Calculated properties

[r2SCAN+rVV10] CsRbPb2 (space group I41/acd): magnetic moment per atom = 0.00 Bohr magnetons per atom
[DFT-HSE06] lanthanum scandium rhodium telluride LaSc2RhTe6 (space group Cmc2_1): calculated direct gap E_g^dir = 1.44 eV, density = 5.56 g/cm3, energy relative to the most stable decomposition products = 72 meV per atom